First-principles data

Task: estimate the DFT (LDA) result for Cu2Se3 (space group Cmcm).
Answer: density of electronic states g(E) within roughly 0.2 eV on either side of the Fermi level 0.485 states/eV per atom

Q: What does DFT-PBEsol give for NbTa$_3$Zr$_2$N$_2$ (space group P4mm, #99) ((001)-plane biaxial strain: +1.6%, cell clamped out of plane)?
A: The density of electronic states g(E) within roughly 0.2 eV on either side of the Fermi level is 0.625 states/eV per atom, the elastic strain energy is 10.80 meV per atom and the average in-plane normal stress (+ tensile, − compressive) is 7.029 GPa.

Task: estimate the DFT (LDA) result for CdRhSr$_2$N (space group P4/mmm, #123) ([001] axis strained uniaxially by +1%).
Answer: density of electronic states g(E) within roughly 0.2 eV on either side of the Fermi level 0.389 states/eV per atom, elastic strain energy 1.742 meV per atom and uniaxial normal stress (compression negative) 2.545 GPa

Q: What does hybrid DFT (HSE06) give for CaAuAs (space group P-6m2) (+1.2% uniaxial strain along [1-100])?
A: The density of electronic states g(E) within roughly 0.2 eV on either side of the Fermi level is 0.171 states/eV per atom and the mean Fermi speed is 5.606 10⁵ m/s.

Q: What does DFT (LDA) give for CoPd2 (space group Cmcm)?
A: The density of electronic states g(E) within roughly 0.2 eV on either side of the Fermi level is 1.162 states/eV per atom, the spin polarisation near the Fermi level is -67.38 % and the largest atomic spin magnetic moment is 1.923 μ_B.

Q: What does r2SCAN+rVV10 give for GeBi2Se2Te2 (space group R-3m) (at 4 GPa)?
A: The density of electronic states g(E) within roughly 0.2 eV on either side of the Fermi level is 0.399 states/eV per atom.

Task: estimate the SCAN+rVV10 result for CoTa (space group P4/nmm, #129) (remark: doubtful: a missing or small moment may come from starting with too little spin, or none).
Answer: density of electronic states g(E) within roughly 0.2 eV on either side of the Fermi level 1.154 states/eV per atom and mean Fermi speed 2.800 10⁵ m/s

Q: What does rev-vdW-DF2 give for Mn$_2$C (space group I4/mcm, #140)?
A: The density of electronic states g(E) within roughly 0.2 eV on either side of the Fermi level is 1.040 states/eV per atom, the spin polarisation near the Fermi level is -8.25 % and the largest atomic spin magnetic moment is 0.296 μ_B.

Task: estimate the BLYP result for Pb$_3$Ni$_2$IrLa$_3$ (space group P-62m, #189) ((0001) plane strained biaxially by -0.75%).
Answer: density of electronic states g(E) within roughly 0.2 eV on either side of the Fermi level 0.514 states/eV per atom

Q: What does r2SCAN+SOC give for C2 Cd1 Si1 Ti4 (space group P-6m2, No. 187) (on the lattice of Ti4InSiC2)?
A: The density of electronic states g(E) within roughly 0.2 eV on either side of the Fermi level is 0.400 states/eV per atom.

Q: What does r2SCAN+D3(BJ) give for WTa$_2$S$_4$Te$_2$ (space group P3m1, #156)?
A: The density of electronic states g(E) within roughly 0.2 eV on either side of the Fermi level is 0.718 states/eV per atom.

Q: What does rev-vdW-DF2 give for TaS2 (space group Fmm2) (on the lattice of CrS2)?
A: The density of electronic states g(E) within roughly 0.2 eV on either side of the Fermi level is 0.855 states/eV per atom and the mean Fermi speed is 2.531 10⁵ m/s.

Task: estimate the DFT-PBEsol result for Cu$_9$Ni (space group Cm, #8) ([001] axis strained uniaxially by -3%).
Answer: density of electronic states g(E) within roughly 0.2 eV on either side of the Fermi level 0.374 states/eV per atom, elastic strain energy 4.259 meV per atom and uniaxial normal stress (compression negative) -3.792 GPa

Q: What does DFT-PBEsol give for Pt$_4$W (space group I4/m, #87) ((110) plane strained biaxially by +2.4%)?
A: The density of electronic states g(E) within roughly 0.2 eV on either side of the Fermi level is 0.865 states/eV per atom, the elastic strain energy is 22.06 meV per atom and the average in-plane normal stress (+ tensile, − compressive) is 9.487 GPa.

Q: What does HSE12s give for WPt7 (space group Fm-3m)?
A: The density of electronic states g(E) within roughly 0.2 eV on either side of the Fermi level is 1.010 states/eV per atom.

Q: What does SCAN give for Ti4RuAu (space group P4/mmm)?
A: The density of electronic states g(E) within roughly 0.2 eV on either side of the Fermi level is 0.576 states/eV per atom.

Q: What does MS-B86bl give for Sn$_2$Te$_3$ (space group R-3m, #166) ((0001) plane strained biaxially by -1.5%)?
A: The density of electronic states g(E) within roughly 0.2 eV on either side of the Fermi level is 0.450 states/eV per atom.

Task: estimate the AM05 result for MnPdP (space group P-62m) (spins up-up-down).
Answer: density of electronic states g(E) within roughly 0.2 eV on either side of the Fermi level 0.607 states/eV per atom, spin polarisation near the Fermi level -1.36 %, largest atomic spin magnetic moment 3.024 μ_B and E − E(FM start) 7.357 meV per Mn atom

Q: What does OFR2 give for GaIn$_4$As$_3$Sb$_2$ (space group Imm2, #44)?
A: The density of electronic states g(E) within roughly 0.2 eV on either side of the Fermi level is 0.551 states/eV per atom.

Q: What does hybrid DFT (HSE06) give for MgHg2SeTe2 (space group Immm) (on the lattice of MgCd2SeTe2)?
A: The density of electronic states g(E) within roughly 0.2 eV on either side of the Fermi level is 0.285 states/eV per atom.

Task: estimate the DFT-PBEsol result for NbTi$_2$CrN$_4$ (space group R3m, #160).
Answer: density of electronic states g(E) within roughly 0.2 eV on either side of the Fermi level 0.405 states/eV per atom, spin polarisation near the Fermi level -3.19 % and largest atomic spin magnetic moment 2.082 μ_B

Task: estimate the OFR2 result for NbW8 (space group I4/mmm).
Answer: density of electronic states g(E) within roughly 0.2 eV on either side of the Fermi level 0.413 states/eV per atom

Q: What does WC give for Zn$_4$AuY (space group F-43m, #216) (with the lattice vectors of YRhZn$_4$)?
A: The density of electronic states g(E) within roughly 0.2 eV on either side of the Fermi level is 0.571 states/eV per atom.

Task: estimate the BLYP result for CaCoSb2 (space group P4/nmm).
Answer: density of electronic states g(E) within roughly 0.2 eV on either side of the Fermi level 0.514 states/eV per atom, spin polarisation near the Fermi level 11.20 % and largest atomic spin magnetic moment 0.569 μ_B

Q: What does r2SCAN+SOC give for Cd$_2$Ca$_6$N (space group Fm-3m, #225) ((111) plane strained biaxially by -0.5%)?
A: The density of electronic states g(E) within roughly 0.2 eV on either side of the Fermi level is 0.717 states/eV per atom.

Task: estimate the DFT (r2SCAN) result for PdPt$_4$Fe$_5$ (space group Pmmm, #47) (at 8 gigapascals).
Answer: density of electronic states g(E) within roughly 0.2 eV on either side of the Fermi level 0.553 states/eV per atom, spin polarisation near the Fermi level -52.80 % and largest atomic spin magnetic moment 3.303 μ_B

Task: estimate the DFT-PBEsol result for CoIr$_2$Nb (space group P4/mmm, #123).
Answer: density of electronic states g(E) within roughly 0.2 eV on either side of the Fermi level 0.526 states/eV per atom and mean Fermi speed 4.788 10⁵ m/s

Task: estimate the DFT (r2SCAN) result for ZnSn$_4$Te$_5$ (space group I4/mmm, #139).
Answer: density of electronic states g(E) within roughly 0.2 eV on either side of the Fermi level 0.086 states/eV per atom

Q: What does r2SCAN+SOC give for LiPtSr$_2$ (space group R3m, #160) (with the lattice vectors of Sr$_2$PtZn)?
A: The density of electronic states g(E) within roughly 0.2 eV on either side of the Fermi level is 0.640 states/eV per atom.

Q: What does DFT (LDA) give for Bi$_4$Hf$_5$ (space group I4/m, #87)?
A: The density of electronic states g(E) within roughly 0.2 eV on either side of the Fermi level is 1.001 states/eV per atom.

Q: What does mBEEF give for VBaS$_3$ (space group Pm-3m, #221)?
A: The density of electronic states g(E) within roughly 0.2 eV on either side of the Fermi level is 0.806 states/eV per atom and the spin polarisation near the Fermi level is 93.29 %.

Q: What does HISS give for Al$_5$Ru$_2$Ta (space group I4/mmm, #139)?
A: The density of electronic states g(E) within roughly 0.2 eV on either side of the Fermi level is 0.473 states/eV per atom.